First-principles data

Within optB88-vdW//rev-vdW-DF2, the reaction Ru(acac)2(CO)2* + H* → Ru(acac)(CO)2* + Hacac* on Ru(0001) precovered with 7.5 H per nm² (1.59 nm² cell, Hacac: acetylacetone (enol), acac: acetylacetonate) (remark: the same calculation in rev-vdW-DF2 missed its lab check on clean surfaces' barriers; only an estimate, as no saddle converged; the clean surface's cell may differ in width; the clean surface's value is doubtful) is found to have a change in apparent activation energy relative to the clean surface, both measured from the gas phase of 0.75 eV.

the reaction N2H4* → 2 NH2* on Rh(111) precovered with 1.9 (MeCp) per nm² (lateral cell area: 1.57 nm²) was studied in r2SCAN+rVV10//rev-vdW-DF2 (remark: the same calculation in rev-vdW-DF2 missed its lab check on clean surfaces' barriers; the slab's lower magnetic state isn't used; the clean surface's cell may differ in width), where its change in apparent activation energy relative to the clean surface, both measured from the gas phase equals 0.43 eV.

Within RPBE//rev-vdW-DF2, the reaction MoCl5* + Si* → MoCl4* + SiCl* on Si-terminated Mo3Si(110) precovered with 8.9 Si per nm² (1.35 nm² cell) is found to have a change in apparent activation energy relative to the clean surface, both measured from the gas phase of 0.93 eV.

the reaction ScCp2Cl* → ScCp2* + Cl* on Al/Sc-terminated Al3Sc(111) precovered with 2.5 (Cp) per nm² (lateral cell area: 2.03 nm²) was studied in RPBE//rev-vdW-DF2 (remark: the surface itself rearranges), where its change in apparent activation energy relative to the clean surface, both measured from the gas phase equals 1.00 eV.

Within optB88-vdW//rev-vdW-DF2, the reaction Si3H8* → SiH3SiH2* + SiH3* on Co/Si-terminated CoSi(100) precovered with 1.9 (EtCp) per nm² (lateral cell area: 1.56 nm²) (remark: the same calculation in rev-vdW-DF2 missed its lab check on clean surfaces' barriers; the clean surface's cell may differ in width) is found to have a change in apparent activation energy relative to the clean surface, both measured from the gas phase of 0.53 eV.

the reaction Co(iPr-dad)2* → Co(CH3CH(CH3)NCHCNCH(CH3)CH3)(iPr-dad)* + H* on Si-terminated CoSi2(111) precovered with 6.1 Co per nm² (1.49 nm² cell, iPr-dad: 1,4-diisopropyl-1,4-diazabutadiene) was studied in r2SCAN+rVV10//rev-vdW-DF2 (remark: the same calculation in rev-vdW-DF2 missed its lab check on clean surfaces' barriers; may include the slab's own magnetism; it binds differently on the clean surface), where its change in apparent activation energy relative to the clean surface, both measured from the gas phase equals -2.44 eV.

Within rev-vdW-DF2, MoF5* → MoF4* + F* on Mo(110) precovered with 3.6 C2H5/nm² (lateral cell area: 1.12 nm²) (remark: this method missed its lab check on clean surfaces' barriers; the clean surface's value is doubtful) is found to have a change in apparent activation energy relative to the clean surface, both measured from the gas phase of 0.01 eV.

Within r2SCAN+rVV10//rev-vdW-DF2, the reaction Ir(C2H4)2(Cp)* → Ir(C2H4)(Cp)* + C2H4* on Ir(111) precovered with 1.9 (Cp) per nm² (lateral cell area: 1.61 nm²) (remark: the same calculation in rev-vdW-DF2 missed its lab check on clean surfaces' barriers; the layer has a lower arrangement that the search missed; the barrier may be too high, as the path starts above the reactants' lowest state; it binds differently on the clean surface; the clean surface's value is doubtful) is found to have a change in apparent activation energy relative to the clean surface, both measured from the gas phase of 0.27 eV.

the reaction WBr5* + Si* → WBr4* + SiBr* on Si-terminated tetragonal WSi2(112) precovered with 14.5 Si per nm² (1.24 nm² cell) was studied in optB88-vdW//rev-vdW-DF2 (remark: the same calculation in rev-vdW-DF2 missed its lab check on clean surfaces' barriers; the surface itself rearranges; the search may have missed a lower arrangement of the layer; only an estimate, as no saddle converged), where its change in apparent activation energy relative to the clean surface, both measured from the gas phase equals 0.68 eV.